Computed values

crystal & system & functional & remark & layer-resolved out-of-plane cation–anion polar shift (cation layer 2) [Å] & layer-resolved out-of-plane cation–anion polar shift (cation layer 3) [Å] & layer-resolved out-of-plane cation–anion polar shift (cation layer 4) [Å] & layer-resolved out-of-plane cation–anion polar shift (cation layer 5) [Å] & layer-resolved out-of-plane cation–anion polar shift (cation layer 6) [Å] & layer-resolved out-of-plane cation–anion polar shift (cation layer 7) [Å] \\
\hline
shorted FeCAP made of (001)-oriented Pca21 Hf0.5Zr0.5O2 and Au(111) electrodes & 8 cation planes thick, ordered alloy, fcc Au strained to fit the film, abrupt single-domain model, polarization counted from cubic fluorite, polarized from bottom to top, with one O moved from the film's outermost layer into the electrode at the bottom interface, one per 79 Å², neutral cell, planes counted from the interface that the polarization points away from & r²SCAN+rVV10 & not checked against measurements; an electrode reconstructed & 0.42 & 0.38 & 0.35 & 0.36 & 0.37 & 0.40 \\
shorted capacitor of polar (Pca21) Hf0.5Zr0.5O2 (001) on Ti-ended TiN(111) and under Ir(111) & 8 cation planes thick, ordered alloy, rock-salt TiN and fcc Ir strained to fit the film, abrupt single-domain model, polarization counted from cubic fluorite, polarized away from the top interface, planes counted from the interface that the polarization points away from & r²SCAN+rVV10 & not checked against measurements; the top electrode is strained by up to 6.9%; the film became distorted at an interface & 0.19 & 0.21 & 0.20 & 0.20 & 0.20 & 0.12 \\
shorted metal-ferroelectric-metal structure of Pca2_1 Hf0.5Zr0.5O2(001) with Ti-terminated TiN(111) as top and bottom electrodes & 8 cation planes thick, ordered alloy, rock-salt TiN strained to fit the film, abrupt single-domain model, polarization counted from cubic fluorite, with La in place of all the outermost cations and 1/2 O removed for each outermost cation at its top interface, polarized toward the top interface, planes counted from the interface that the polarization points away from & r²SCAN+rVV10 & not checked against measurements & 0.27 & 0.28 & 0.29 & 0.29 & 0.28 & 0.27 \\
shorted FeCAP made of (001)-oriented Pca21 ZrO2 and W(110) electrodes & 8 cation planes thick, bcc W strained to fit the film, abrupt single-domain model, polarization counted from cubic fluorite, with 1/2 N added for each outermost cation at its top interface, polarized toward the top interface, planes counted from the interface that the polarization points away from & r²SCAN+rVV10 & not checked against measurements & 0.26 & 0.28 & 0.28 & 0.29 & 0.29 & 0.30 \\
a shorted capacitor of polar (Pca21) Hf0.5Zr0.5O2 (001) between Ta-ended TaN(111) electrodes & 8 cation planes thick, ordered alloy, rock-salt TaN strained to fit the film, abrupt single-domain model, polarization counted from cubic fluorite, with 1/2 F added for each outermost cation at its top interface, polarized toward the top interface, planes counted from the interface that the polarization points away from & r²SCAN+rVV10 & not checked against measurements; an electrode reconstructed & 0.26 & 0.27 & 0.28 & 0.28 & 0.28 & 0.27 \\